[HSE06] La2NBi (P4/nmm): density of states within about 0.2 eV of the Fermi level = 0.048 states/eV per atom
[optPBE-vdW] CuAu2Sn4 (R-3m): density of states within about 0.2 eV of the Fermi level = 0.411 states/eV per atom